DFT results

With r2SCAN meta-GGA, we obtain for the Cu2TiAl (111) surface [Fm-3m] (Ti-terminated, with Cu beneath and, on the other side, Cu-terminated, with Al beneath) a mean surface excess energy per unit area of 2.08 J m⁻² and a mean direction-averaged surface stress (tensile positive) of 1.7 N/m.

With r2SCAN meta-GGA, we obtain for the (010) surface of Gd4B3C4 [P2/m] (ending in Gd2B2C2 over Gd2BC2 and, on the other side, ending in Gd2BC2 over Gd2B2C2) a mean surface excess energy per unit area of 1.89 J m⁻² and a mean direction-averaged surface stress (tensile positive) of 0.6 N/m.